First-principles data

With LDA, we obtain for the (1 1 0) face of orthorhombic SnVS₄ [Imma] (9.8 Å slab) (remark: doubtful) a spin polarization near the Fermi level of 57.96 %. With GAM, we obtain for a thin film exposing the (001) face of Ir₂O₂F₃ (around 11 Å in thickness, indices relative to the ordered structure's axes, outermost F exchanged for Cl) a spin polarization near the Fermi level of -8.07 % and a maximum atom-resolved spin moment of 0.905 Bohr magnetons. Calculations on a Fe dopant on a Pd site in trigonal In₃Pd₂ [P-3m1] (1 out of 12) with optB88-vdW yield a spin polarization near the Fermi level of -12.35 %, a cell spin magnetic moment of 1.924 Bohr magnetons and a maximum atom-resolved spin moment of 2.045 Bohr magnetons. Calculations on the (100) surface of FePt2Ni [I-4m2] (3.7 Å film) with HSE06 (remark: doubtful) yield a spin polarization near the Fermi level of -23.53 %.